First-principles data

Calculations on RbPbBr₃ (space group R3̄) with hybrid DFT (HSE06) yield a calculated least direct gap of 4.40 eV and a calculated band gap with spin-orbit coupling of 3.63 eV.
With hybrid DFT (HSE06), we obtain for SrO₂ (space group Pnma) a calculated least direct gap of 4.68 eV.
Calculations on Cs₂TeS₂ (space group Imm2) with hybrid DFT (HSE06) yield a calculated least direct gap of 1.97 eV.
With hybrid DFT (HSE06), we obtain for NaBeF3 (space group Cc) a calculated least direct gap of 9.62 eV.
Calculations on ZnSiTe3 (space group C2221) with r2SCAN+rVV10 yield a calculated least direct gap of 1.13 eV.
Calculations on Li₂ZnF₄ (space group Cmmm) with hybrid DFT (HSE06) yield a calculated least direct gap of 7.62 eV.
Calculations on KLiHfS₃ (space group Cmcm) with hybrid DFT (HSE06) yield a calculated least direct gap of 2.64 eV.
With hybrid DFT (HSE06), we obtain for KMgHF₂ (space group Pmma) a calculated least direct gap of 6.16 eV.